First-principles data

Q: What does DFT-PBEsol give for monoclinic ordered Sc2Si1.5Ge0.5O7 (space group Pm)?
A: The static dielectric constant is 14.2.

Task: estimate the DFT-PBEsol result for tetragonal ordered Mg0.25Cd0.5Hg0.25S (space group I-42m) (ε_biax = -0.5% in the (001) plane) (remark: doubtful).
Answer: static dielectric constant 10.6

Task: estimate the DFT-PBEsol result for spinel In2CdO4 (space group Fd-3m) (ε_biax = +2% in the (110) plane) (remark: doubtful).
Answer: static dielectric constant 11.9

Task: estimate the DFT-PBEsol result for orthorhombic AlGa3In2P6 (space group Pmm2) (remark: doubtful).
Answer: static dielectric constant 12.9

Task: estimate the DFT (r2SCAN) result for tetragonal NaRb5SOTe (space group P4mm).
Answer: static dielectric constant 7.7

Q: What does DFT (r2SCAN) give for tetragonal VNaK2O8 (space group I-42m)?
A: The static dielectric constant is 16.5.

Task: estimate the DFT-PBEsol result for monoclinic KAsF4 (space group C2).
Answer: static dielectric constant 7.2

Task: estimate the DFT-PBEsol result for Ca3HfZr2N6 (space group C2/m) (remark: doubtful).
Answer: static dielectric constant 72.5

Q: What does DFT-PBEsol give for SrMgO2 (space group P3121)?
A: The static dielectric constant is 12.7.

Q: What does DFT-PBEsol give for tetragonal ZnRb2GeSe4 (space group I-42m) ((100)-plane biaxial strain: -3%, cell clamped out of plane)?
A: The static dielectric constant is 8.8.

Q: What does DFT (r2SCAN) give for monoclinic BiYNa2Te4 (space group P2/m) (ε_biax = -2% in the (100) plane)?
A: The static dielectric constant is 22.7.

Q: What does r2SCAN+D3(BJ)-ATM give for LaAlB2O6 (space group R-3)?
A: The static dielectric constant is 14.9.